Simulation summary

GGA-PBEsol run on a-SiO2 (4.1 OH/nm²), band of the Si-O stretch of O bonded to Hf and Si (one mode per cell) at the reacting site before the step O-H* + O-Hf(OH)3* → (O)2Hf(OH)2* + H2O (earlier: HfCl4 binds at O-H and loses Cl as HCl, then H2O replaces the grafted group's Cl with OH, releasing HCl (three times)), 1.5 nm² cell (remark: one small patch, and a learned potential made the glass) finished: mean bond distance of the stretching bonds = 1.588 Å